Simulation summary

Calculations on Cu13O7 [C2/c] with r²SCAN+U+rVV10 yield a density of 6.19 g cm⁻³, an energy relative to competing phases of 31 meV atom⁻¹ and a DOS at EF of 0.11 per eV per atom.
Calculations on MoSc2Si2 [Immm] with r²SCAN yield a density of 4.64 g cm⁻³, an energy relative to competing phases of 138 meV atom⁻¹, an energy of cohesion of 5.23 eV per atom and a DOS at EF of 0.54 per eV per atom.
Calculations on Co2BeO4 [Pnma] (spin-restricted) with r²SCAN yield a density of 5.61 g cm⁻³ and an energy of cohesion of 5.32 eV per atom.
Calculations on Be3Nb [P63/mmc] with r²SCAN yield a density of 4.70 g cm⁻³, an energy relative to competing phases of 86 meV atom⁻¹, an energy of cohesion of 4.63 eV per atom and a DOS at EF of 0.25 per eV per atom. Experiment gives Be3Nb (R-3m) a density of 4.726 g/cm³ (X-ray density).
With r²SCAN, we obtain for Ta4P [I422] a density of 14.41 g cm⁻³, an energy relative to competing phases of 254 meV atom⁻¹, an energy of cohesion of 7.28 eV per atom and a DOS at EF of 0.93 per eV per atom.
With r²SCAN, we obtain for Co4Ni5Pt9 [Cmmm] a density of 15.95 g cm⁻³, an energy relative to competing phases of 17 meV atom⁻¹, an energy of cohesion of 5.31 eV per atom and a DOS at EF of 0.91 per eV per atom.
With r²SCAN, we obtain for Y2Ca5O8 [Immm] a density of 3.81 g cm⁻³, an energy relative to competing phases of 97 meV atom⁻¹ and an energy of cohesion of 6.10 eV per atom.
With r²SCAN, we obtain for Ta3Ca2KO10 [P21/m] (spin-restricted) a density of 6.13 g cm⁻³ and an energy of cohesion of 6.76 eV per atom.
With r²SCAN+rVV10, we obtain for GeN [P63/mmc] a density of 5.49 g cm⁻³, an energy relative to competing phases of 210 meV atom⁻¹ and an energy of cohesion of 4.42 eV per atom.
With r²SCAN, we obtain for Ga2Fe4B [I4/mcm] a density of 7.51 g cm⁻³, an energy relative to competing phases of 21 meV atom⁻¹, an energy of cohesion of 4.51 eV per atom and a DOS at EF of 0.44 per eV per atom.
With r²SCAN, we obtain for Zn2Mn5W7Si22 [P4/mmm] a density of 8.35 g cm⁻³, an energy relative to competing phases of 73 meV atom⁻¹, an energy of cohesion of 5.14 eV per atom and a DOS at EF of 0.12 per eV per atom.
Calculations on Cu29S4 [P4mm] with r²SCAN+rVV10 yield a density of 7.91 g cm⁻³, an energy relative to competing phases of 37 meV atom⁻¹, an energy of cohesion of 4.04 eV per atom and a DOS at EF of 0.37 per eV per atom.